First-principles data

Compound	Symmetry	Case	Theory	Remark	Result
Rh3IrW2O12	Cmm2	-	r2SCANh	-	magnetic moment 0.00 μB/atom
FeInHf2O6	P21/c	-	r2SCAN+U	-	maximum atomic magnetic moment μ_max 3.42 μB; J_s 0.00 T; E(lowest non-FM order) − E(FM) -27 meV per magnetic atom
FeNb2	I4/mmm, tetragonal	(110) face	DFT-r2SCAN	-	workfunction 4.16 eV
Mn2TiC2	P-3m1, trigonal	-	DFT-r2SCAN	-	E_form -0.36 eV atom⁻¹
Sr6C	P-31m, trigonal	-	DFT-r2SCAN	-	magnetic moment 0.00 μB/atom
Ge2WSe7	P1	-	r2SCAN+rVV10	-	V/N 26.0 Å^3/atom
AuReTa6	Pm-3, cubic	(201) face	DFT-r2SCAN	-	E_surf 2.99 J m⁻²
TiCaSe2	R-3m, rhombohedral	-	DFT-r2SCAN	the magnetic order is undecided	maximum atomic magnetic moment μ_max 1.35 μB; J_s 0.00 T; magnitude of the spin polarization at the Fermi level 0.00 %
GaAgPo2	P3m1, trigonal	-	r2SCAN+rVV10	-	V/N 33.9 Å^3/atom
CuNiF6	P-1	-	r2SCAN+U	the magnetic order is undecided	maximum atomic magnetic moment μ_max 1.15 μB; J_s 0.00 T; E(lowest non-FM order) − E(FM) -62 meV per magnetic atom
AlPt2Mn2	I4/mmm, tetragonal	(105) face	DFT-r2SCAN	-	workfunction 4.46 eV
RhAg2SiSe5	P-1, triclinic	-	r2SCAN+rVV10	-	V/N 21.7 Å^3/atom
InSbO3	Pccn, orthorhombic	-	r2SCAN+rVV10	-	E_form -1.64 eV atom⁻¹
Cu2P2O7	P-1, triclinic	-	r2SCAN+rVV10	-	calculated VBM–CBM gap 1.36 eV
Fe10V9O30	P1	-	r2SCAN+U	-	G 76 GPa; Young's modulus 201 GPa
Ti6MnGe	Pmmn	-	DFT-r2SCAN	-	crystallographic density D_x 5.24 g/cc; E_hull (compound itself excluded from the hull) 56 meV/atom; atomisation energy per atom 4.63 eV atom⁻¹; DOS at E_F 0.76 per eV per atom
CoMnY4Si4	P21/m, monoclinic	-	DFT-r2SCAN	-	V/N 19.6 Å^3/atom
Mo2Cu2Te5	P-3, trigonal	-	r2SCAN+rVV10	-	V/N 23.9 Å^3/atom
Mo3C2	Fddd, orthorhombic	-	DFT-r2SCAN	-	magnetic moment 0.00 μB/atom
Ru2HfTe6	Pnnm, orthorhombic	-	r2SCAN+rVV10	-	crystallographic density D_x 8.11 g/cc; E_hull (compound itself excluded from the hull) 216 meV/atom; atomisation energy per atom 4.29 eV atom⁻¹; DOS at E_F 0.39 per eV per atom
CoLa2N2	I4/mmm, tetragonal	-	DFT-r2SCAN	the magnetic order is undecided	E(lowest non-FM order) − E(FM) -1 meV per magnetic atom
IrNi2O5	Pc, monoclinic	-	r2SCAN+U	-	E_form -0.99 eV atom⁻¹
K2SeI6	I4/m	-	r2SCAN+rVV10	-	G 6 GPa; Young's modulus 17 GPa
MoSe3	P-1, triclinic	no spin	r2SCAN+rVV10	-	E_form -0.32 eV atom⁻¹